WSi2N4 monolayer/As (0001) interface; r2SCAN+rVV10; unrelaxed work of separation W_sep: 0.263 J m⁻²; vertical separation dz at the interface: 3.43 angstrom; work function Φ of the contact: 4.59 eV; ΔE_vac on adding the sheet: -0.222 eV
monolayer GaS on Pt(111); r2SCAN+rVV10; unrelaxed work of separation W_sep: 0.783 J m⁻²; vertical separation dz at the interface: 2.40 angstrom; work function Φ of the contact: 5.88 eV; ΔE_vac on adding the sheet: -1.25 eV
GeS monolayer/TiN (110) interface; r2SCAN+rVV10 (remark: the sheet didn't stay whole); unrelaxed work of separation W_sep: 3.04 J m⁻²; vertical separation dz at the interface: 2.06 angstrom; work function Φ of the contact: 3.06 eV; ΔE_vac on adding the sheet: 1.50 eV
PtTe2 monolayer/Cu (111) interface; r2SCAN+rVV10; unrelaxed work of separation W_sep: 1.32 J m⁻²; vertical separation dz at the interface: 2.38 angstrom; work function Φ of the contact: 4.76 eV; ΔE_vac on adding the sheet: -0.181 eV
monolayer MoSe2 on Cd(0001); r2SCAN+rVV10; unrelaxed work of separation W_sep: 0.458 J m⁻²; vertical separation dz at the interface: 3.24 angstrom; work function Φ of the contact: 3.85 eV; ΔE_vac on adding the sheet: 0.348 eV
phosphorene monolayer/Re (0001) interface; r2SCAN+rVV10 (remark: the sheet didn't stay whole); unrelaxed work of separation W_sep: 4.10 J m⁻²; vertical separation dz at the interface: 2.06 angstrom; work function Φ of the contact: 5.11 eV; ΔE_vac on adding the sheet: -0.689 eV
ZrS2 monolayer/Mo (100) interface; r2SCAN+rVV10 (remark: the sheet didn't stay whole); unrelaxed work of separation W_sep: 3.15 J m⁻²; vertical separation dz at the interface: 1.50 angstrom; work function Φ of the contact: 3.92 eV; ΔE_vac on adding the sheet: 1.39 eV
WS2 monolayer/Ti2CCl2 interface; r2SCAN+rVV10; unrelaxed work of separation W_sep: 0.298 J m⁻²; vertical separation dz at the interface: 3.23 angstrom; work function Φ of the contact: 4.62 eV; ΔE_vac on adding the sheet: 0.134 eV